trigonal Ta2SSe3 [#156]
functional: PBE+D3(BJ)
formation energy per atom: -0.91 eV per atom

orthorhombic ScAuF4 [#65]
functional: PBE+D3(BJ)
formation energy per atom: -2.56 eV per atom